Zr3TaSi4 in Pm was studied in MACE-MPA-0 (machine-learned potential), where its formation energy equals -0.82 eV per atom.
Within r²SCAN, CaRhP in P6_3/mmc (using the CaAuP cell parameters) is found to have a mean distance to the nearest neighbour of 2.695 Å and a mean distance from the Rh site to its 3 nearest neighbours of 2.461 Å.